First-principles data

LAK on r2SCAN geometries gives a Zn atom (bonded to 4 O; 3.03 Å from the defect) at an O vacancy (charge 0; the missing O was bonded to 4 Zn; nearest metals Zn at 1.8 Å, Zn at 1.8 Å, Zn at 1.9 Å, Zn at 3.0 Å and Ga at 3.3 Å) in amorphous GaZnO_x (Ga/Zn = 1/1) (remark: such values missed their lab check; a learned potential made the glass) a ⁶⁷Zn quadrupole coupling constant (C_Q) of -33.6 MHz.
r2SCAN with half a core hole predicts that an O atom (neighbours Ga at 1.83 Å (which has 5 O), In at 2.03 Å (5 O), In at 2.14 Å (5 O)) in amorphous InGaO_x (In/Ga = 2/1) (non-defective cell, melt-quench realization 4, spectrum broadened by 1 eV, photon energies calibrated using the experimental ZnO peak) (remark: such values missed their lab check; a learned potential made the glass) has an oxygen K-edge photoabsorption onset (defined by σ reaching 0.25 Mb) of 531.94 eV, an O K-edge XAS intensity-weighted average energy (IWAE, 528–548 eV) of 538.95 eV, an energy of the 1st of 4 peaks in the oxygen K-edge X-ray absorption spectrum of 534.3 eV, a photon energy of O K-edge absorption peak 2 of 4 of 537.5 eV, an O K-edge absorption peak energy (3rd of 4 peaks) of 540.5 eV and a 4th peak energy in O K-XANES (of 4 peaks) of 546.7 eV.
ωB97M-V/SMD//B3LYP-D4 gives the intermediate for Si-O bond breaking in Si(OSiH3)(OH)2-OSiH3, a molecular cluster model of SiO2, under acid hydrolysis by H3O⁺ in water (2 further explicit waters, etchant at 1 mol/L, associative path; at this point: adduct) a Wiberg bond order between the central Si and the leaving O of 0.41, an IAO atomic charge at the Si centre of 1.90 e and a net atomic charge of the leaving O from IAO population analysis of -0.84 e.
r2SCAN on r2SCAN+rVV10 geometries predicts that the reaction Hf-N + H2 → Hf-H + H-N of one molecule with one Hf-N bond in a-Hf2Si2O5N2 (one representative site, d(Hf–N) = 2.46 Å, attacked Hf bound to 5 O + 3 N, leaving N to 1 Si + 3 Hf, ∠Hf–N–X = 94°, 94°, 127°) (remark: not checked against measurements; a learned potential made the glass; the search is unsure in glasses with a metal) has an energy of the pre-reaction complex relative to the gas-phase molecule and the bare glass of 1.13 eV.